DFT results

Within rSCAN, a neutral Sn-on-Si antisite (site 3 of 5) in SnSi3 (P-4m2) (24-atom cell) is found to have a theoretical energy gap between occupied and unoccupied states of 0.141 eV. Within HSE06, a neutral zirconium-site vacancy (5-fold site) in Zr₂N₂O (C2/m, #12) (30-atom cell) is found to have a theoretical energy gap between occupied and unoccupied states of 1.342 eV, a total magnetization of the cell of 2 Bohr magnetons and a largest single-site spin moment (m_max) of 0.470 Bohr magnetons. Substitutional bromine on the tellurium site (4-fold site) in Tl₂Te₃ (dithallium tritelluride) (C2/m, #12) (1 in 18) was studied in PBEsol, where its theoretical energy gap between occupied and unoccupied states equals 0.000 eV. Substitutional germanium on the phosphorus site (site 1 of 2) in In₂Al₂NP₃ (Pmm2, #25) (1 in 12) was studied in r2SCAN, where its theoretical energy gap between occupied and unoccupied states equals 0.000 eV. A neutral sulfur-on-tellurium antisite in HfZrS₃Te (P2/m, #10) (24-atom cell) was studied in HSE06+D3(BJ), where its theoretical energy gap between occupied and unoccupied states equals 0.092 eV. A neutral Te vacancy (site 3 of 4) in CdHg3Te4 (R3m) (32-atom cell) was studied in PBEsol, where its theoretical energy gap between occupied and unoccupied states equals 0.155 eV. inverse perovskite Ti₃InN was studied in optPBE-vdW, where its theoretical energy gap between occupied and unoccupied states equals 0.000 eV. Within r2SCAN, Ge substituting for Bi in K2AuBi (Cmcm) (1 in 8) is found to have a theoretical energy gap between occupied and unoccupied states of 0.413 eV. Substitutional nickel on the gallium site (site 2 of 6) in Ga₃AlP₃Sb (P3m1, #156) (1 in 18) was studied in HSE06 (remark: doubtful: the moment doesn't fit the electron count, so bands are partly filled on this k-mesh), where its theoretical energy gap between occupied and unoccupied states equals 0.000 eV, its total magnetization of the cell equals 2 Bohr magnetons and its largest single-site spin moment (m_max) equals 0.944 Bohr magnetons. Ge substituting for Sb (site 3 of 4) in Bi2Sb4Se4Te5 (P1) (1 in 8) was studied in rVV10, where its theoretical energy gap between occupied and unoccupied states equals 0.000 eV. Sb₂Se (P3̄m1, #164) was studied in r2SCAN0, where its theoretical energy gap between occupied and unoccupied states equals 0.000 eV. Within HSE06, substitutional gold on the tin site in L12 Pd₃Sn (12.5% Au) is found to have a theoretical energy gap between occupied and unoccupied states of 0.000 eV.